C-type yttrium(III) oxide, (N$_\text{O}$–Si$_\text{Y}$) defect complex, charge +3, spin 1/2, on the Y site with 6 O at a mean 2.28 Å, about C1 symmetry, nucleus: Y with 6 O at 2.17 to 2.66 Å, 3.48 Å from the atom with the most spin by HSE06 (remark: the isotropic part lacks core polarization) → A$_{iso}$(⁸⁹Y) -4.21 MHz, ⁸⁹Y dipolar hyperfine coupling constant T (A∥ = A$_{iso}$ + 2T) -0.81 MHz
m-zirconium oxide, (Mg$_\text{Zr}$–Y$_\text{Zr}$) defect complex, charge 0, spin 1/2, about C1 symmetry, nucleus: Y with 7 O at 2.17 to 2.40 Å, part of the defect, 3.23 Å from the atom with the most spin by HSE06 (remark: the isotropic part lacks core polarization) → A$_{iso}$(⁸⁹Y) -1.50 MHz, ⁸⁹Y dipolar hyperfine coupling constant T (A∥ = A$_{iso}$ + 2T) -0.93 MHz